Formula & Space group & Theory & Electron density of states mass [m_e] & Effective density of conduction states at 300 K [per cm³] & Distance to the next conduction band [eV] & Hole mass [m_e] & Hole density of states mass [m_e] & Effective density of valence states at 300 K [per cm³] \\
\hline
monoclinic TeBr4 & C2/c, #15 & r2SCAN+rVV10 & 2.3 & 8.6e+19 & 0.12 & 3.6 & 5.3 & 3e+20 \\